{"compound": "Mo in place of one Ti atom 4.6 Å below the Si/Ti-terminated C54-TiSi2(131) surface", "system": "axes a < b < c", "method": "r2SCAN+rVV10 on rescaled rev-vdW-DF2 geometries", "remark": "the same calculation in rev-vdW-DF2 missed its lab check on pure metals", "E_sub (Mo replacing Ti, solid Mo and Ti as references) [eV]": 0.18}
{"compound": "amorphous HfO2 with 6.7 OH per nm²", "system": "surface O atom (bonded to 2 H and Hf; donating an H bond to O; 1.1 Å below the adsorbate-free surface's top heavy atom) beside reacted SiH3Cl (split into SiH3 (on O) and Cl (on Hf)), coverage 0.84 per nm²", "method": "HSE06 ΔSCF on r2SCAN+rVV10 geometries", "remark": "its lab check passed, but had no case like this; one small patch, and a learned potential made the glass; other products may be lower", "O 1s binding energy (referenced to the vacuum level of the adsorbate-free surface, calibrated to one measured line) [eV]": 537.90, "oxygen 1s core-electron binding energy shift (ΔCEBE) from the same level in the substrate [eV]": 3.55}
{"compound": "α-cristobalite SiO2(101) with 4.9 single silanols per nm²", "system": "reaction O-AlMeCl* + H2 → O-AlHCl* + CH4 (co-reactant's ligand exchange; following O-H* + AlMe2Cl → O-AlMeCl* + CH4; the grafted Al is bonded to one O and one OH of the surface), 1.63 nm² cell", "method": "RPBE//r2SCAN+rVV10", "remark": "r2SCAN+rVV10 missed its lab check on barriers", "transition-state energy above the adsorbed reactants [eV]": 1.94, "ΔE‡ relative to separated reactants [eV]": 1.98, "reverse barrier from the adsorbed products [eV]": 2.20, "overall barrier Eb (biggest climb from any state to a downstream state, up to and including desorption) [eV]": 1.98}
{"compound": "aqueous conversion of [Hg(C3H2O4)(OH)(H2O)]⁻ (T-shaped, singlet, ligand bound by 1 carboxyl O) to [Hg(C3H3O4)(OH)2]⁻ (T-shaped, singlet, ligand bound by 1 carboxyl O, protonated at carboxyl O)", "system": "balanced by liquid water; ligand, in any protonation state: malonate", "method": "LC-ωPBE-D3(BJ)/SMD//B3LYP-D4 with no outer waters", "remark": "not checked against measurements", "standard Gibbs energy change at 25 °C [kJ mol⁻¹]": 8.0}
{"compound": "HfF4 in amorphous form", "system": "reaction Hf(C2H5)4* → Hf vacancy + Hf(C2H5)4(g) at a top Hf atom (originally bonded to 6 F), 1.39 nm² cell", "method": "r2SCAN+rVV10", "remark": "not checked against measurements; one site of one small amorphous model", "E_des of the etch product [eV]": 1.53}
{"compound": "the reaction IrH(PF3)4* → Ir(PF3)4* + H* on Ir(111) precovered with 5.6 NH per nm²", "system": "1.61 nm² cell", "method": "harmonic transition-state theory on RPBE//rev-vdW-DF2", "remark": "the layer has a lower arrangement that the search missed; the search may have missed a lower arrangement of the layer; may be too fast, as any rise to the separated fragments isn't counted; the reactant is unbound in this method, so this means little", "log10 of the forward rate coefficient in s⁻¹ at 200 °C": 4.9, "log10 of the forward rate coefficient in s⁻¹ at 300 °C": 6.3, "log10 of the forward rate coefficient in s⁻¹ at 400 °C": 7.3}
{"compound": "gallium phosphide (GaP)", "system": "(Cd_{Ga} + Zn_{Ga}) complex, charge -1, spin 1/2, about Cs symmetry, nucleus: P with 3 Ga at 2.34 to 2.36 Å and 1 Zn at 2.39 Å, 3.69 Å from the atom with the most spin", "method": "DD-PBE0 on HSE06 geometries", "integrated spin magnetization in the atom's Voronoi volume [electrons]": 0.108}
{"compound": "amorphous oxide of Ga and Zn in the atomic ratio 1:5", "system": "O atom (bonded to 3 Zn; 3.16 Å from the defect) at interstitial H (charge -1; as a hydroxyl; nearest metals Ga at 2.4 Å, Zn at 2.6 Å, Zn at 2.7 Å, Zn at 2.8 Å and Zn at 2.8 Å)", "method": "HSE06 on r2SCAN geometries", "remark": "such values missed their lab check; a learned potential made the glass; metals trap two of the electrons, and in HSE06 such forms are almost never as stable as charge +1; includes a lasting rearrangement of the glass", "C_Q (e²qQ/h) of ¹⁷O [MHz]": 4.13}